DFT results

- Al₃InMg₂O₈ [C2/m, monoclinic]: r²SCAN calculated largest spacing between adjacent energy levels near the Fermi level 4.371 eV, calculated energy of the lowest unoccupied state relative to the highest occupied state 4.371 eV
- Cu₅IrZr₆(010) slab [Cmmm, orthorhombic], slab thickness = 20.4 Å: HSE06 electron work function 3.70 eV
- HfTiS4 [P21], (100) surface, 11.6 Å film: PBEsol ionization potential (IP) 6.01 eV
- Al₅Ru [I4/mcm, tetragonal], neutral Alᵢ defect, supercell size: 24 atoms: r²SCAN DOS within ~0.4 eV of EF 0.373 states/eV per atom
- O₄SnSr₂ [P4₂/ncm, tetragonal]: HSE06 ΔEf -2.44 eV per atom
- MnScSi, (100) slab, around 8 Å in thickness, indices relative to the ordered structure's axes: PBEsol DOS within ~0.2 eV of EF 1.014 states/eV per atom, electron spin polarization in an energy window around EF -11.97 %, largest atomic spin magnetic moment 2.544 μB
- IrPtRh₂(112̄0) slab [R3̄m, rhombohedral], slab thickness = 4.1 Å: PBEsol+DMFT largest persistent d-electron local moment in the paramagnet 0.316 μB, largest instantaneous d-shell magnetic moment 1.326 μB, quasiparticle mass enhancement 1.219
- CsI₃Ni(101̄0) slab [P6₃/mmc, hexagonal], slab thickness = 6.8 Å: HSE06 (remark: not the ground state) EA 2.95 eV